Computed values

Formula, System, Theory, Remark, "Segregation energy at the most stable site, relative to an interstitial site in bulk NiAl (negative = favourable) [eV]"
interstitial C at the coincidence interface of NiAl(110) with N-terminated wurtzite AlN(000-1), "one solute atom per 0.93 nm², matched at 8:11 surface cells, rotated by 12.4°, AlN strained by 3.7% and -2.7%", PBEsol, "not checked against measurements; an idealized interface, with no sites tried inside the AlN", -1.81